First-principles data

Calculations on In3GaO6 in R-3 with G₀W₀@r2SCAN yield a computed difference between the direct and fundamental G0W0 band gaps without excitonic effects of 0.11 eV.
Calculations on PdGd in Pm$\bar{3}$m with DFT-r2SCAN yield a bulk modulus B$_{0}$ of 93 GPa.
With HSE06+D3, we obtain for Mo$_{7}$SF$_{48}$ in Im$\bar{3}$m an E$_{f}$ of -2.4 eV per atom.
With DFT-HSE06, we obtain for Na$_{2}$Cu(C$_{3}$H$_{2}$O$_{3}$N$_{3}$)$_{4}$·6H$_{2}$O in P$\bar{1}$ a computed minimum direct band gap of 4.85 eV.
Calculations on In$_{8}$Ra$_{8}$O$_{19}$ in Cm with DFT-HSE06 yield a net magnetic moment μ of 0.0 μB per atom.
Calculations on a (1 0 0) slab of rock-salt ZrN with DFT-r2SCAN (remark: on (100), N next to Zr, H to N) yield an adsorption energy ΔE$_{ads}$ of NH$_{3}$ dissociated into neighboring fragments, calculated with r2SCAN of -0.15 eV.
With DFT-r2SCAN, we obtain for hexagonal VSi$_{2}$ an elongation of the Wulff shape of 1.065, a particle flatness (Wulff model) of 1, an area fraction of the dominant facet family in the Wulff shape of 48 %, a weighted surface energy of the Wulff shape of 2.11 J m-2, a formation energy of a 5-nanometer particle of -0.258 eV per atom and a sphericity of the Wulff shape of 0.96.
With DFT-r2SCAN, we obtain for a (11$\bar{2}$0) slab of Al$_{9}$Ni$_{2}$Rb in P6/mmm (nonmagnetic calculation) a WF of 4.0 eV.
With r2SCAN+rVV10, we obtain for Be$_{7}$Cd$_{24}$LiSe$_{32}$ in P$\bar{4}$3m an E$_{f}$ of -0.7 eV per atom.
Calculations on CdSn2Te3 in P-3m1 with r2SCAN+rVV10 yield a bulk modulus B$_{0}$ of 50 GPa.
With DFT-r2SCAN, we obtain for a (1 2 1) slab of In$_{2}$TeSe$_{4}$ in I4/m a specific surface energy of 0.3 J m-2.
Calculations on a (1 1 0) slab of SnZrCu$_{2}$ in Fm$\bar{3}$m (slab: large) with DFT-r2SCAN yield an energy of hydrogen adsorption with the regularized-restored SCAN (r²SCAN) functional of -0.782 eV.
With the study of adsorption in HSE06 (starting from r2SCAN's structures), we obtain for a (1 1 2) slab of UNa$_{2}$GeO$_{6}$ in P4$_{2}$/m an adsorption energy E$_{ads}$ of CO calculated with the HSE06 hybrid functional of -0.11 eV.
Calculations on Ni$_{5}$Co$_{2}$Li in P4/mmm with DFT-r2SCAN yield a bulk modulus B$_{0}$ of 176 GPa.
With DFT-r2SCAN, we obtain for a (2 0 1) slab of TaZr$_{5}$Si$_{4}$ in P4/m a specific surface energy of 2.1 J m-2.
With the RPA on the bulk modulus (on r2SCAN's orbitals), we obtain for Cu$_{15}$Ni in P$\bar{6}$m2 a B$_{0}$ (RPA) of 145 GPa.